Al5GaAs5P (space group Cm, #8) was studied in DFT-LDA (remark: doubtful: it includes the strain energy of another functional's geometry), where its mixing enthalpy with respect to C2/m GaAl5As6 and C2/m GaAl5P6 equals 2.124 meV per atom.